DFT results

clean Ru(0001), surface Ru atom (bonded to 2 H and 9 Ru; 0.1 Å above the adsorbate-free surface's top heavy atom) beside intact adsorbed H2, adsorption density 0.99 nm⁻²
functional: PBEsol ΔSCF on r2SCAN+rVV10 geometries
remark: partly dissociated, with a bond stretched by over 18%; at best metastable, as a reacted form is lower
binding energy E_b of the ruthenium 3d5/2 level with respect to the Fermi energy after calibration to one experimental line: 279.78 eV
Ru 3d5/2 BE shift from the substrate signal: -0.21 eV